DFT results

CoPt₂Cu₂Al [Fmm2, #42], external pressure of 6 GPa
functional: r2SCAN
remark: doubtful: the cells may be in different spin or electronic states, so their differences needn't come from the stated change
density of states within about 0.2 eV of the Fermi level: 0.611 states/eV per atom
spin polarisation near the Fermi level: -13.96 %
largest spin moment on one atom: 1.806 μB